{"compound": "intermetallic YCoAlGa", "space_group": "Cmc21", "method": "r2SCAN meta-GGA", "average DOS within approximately ±0.2 eV of the Fermi level [states/eV per atom]": 0.723, "G_Hill [GPa]": 48.92, "Hill Young's modulus EH [GPa]": 125.9, "ν_VRH": 0.286, "isotropic aggregate VP [km/s]": 5.288, "vt (polycrystal) [km/s]": 2.893}
{"compound": "lithium hafnium iridium silicide (LiHfIrSi)", "space_group": "F-43m", "method": "r2SCAN meta-GGA", "electron effective mass [m₀]": 0.48}